First-principles data

O-substituted 2H-MoSe₂ (P63/mmc, 6.25% of the Se sublattice, 2.0×10²¹ dopants/cm³), bulk layered crystal, periodic array of neutral dopants, at the undoped r2SCAN+rVV10 lattice, no spin-orbit coupling; r2SCAN on r2SCAN+rVV10 geometries (remark: not checked against measurements); energy of the conduction valley at 0.25 of the way from K to H relative to the band edge (undoped host): 0.179 eV; change on doping in the energy of the conduction valley at 0.25 of the way from K to H relative to the band edge: -0.256 eV; depth of the valence valley at K below the valence band edge (undoped host): 0.322 eV; change on doping in the depth of the valence valley at K below the valence band edge: 0.203 eV
2H-WSe₂ (space group P63/mmc) with O replacing 2.08% of the Se atoms (6.7×10²⁰ cm⁻³), bulk layered crystal, periodic array of neutral dopants, at the undoped r2SCAN+rVV10 lattice, no spin-orbit coupling; TASK on r2SCAN+rVV10 geometries (remark: not checked against measurements); energy of the conduction valley at 0.25 of the way from K to H relative to the band edge (undoped host): 0.097 eV; depth of the valence valley at K below the valence band edge (undoped host): 0.222 eV; change on doping in the depth of the valence valley at K below the valence band edge: 0.070 eV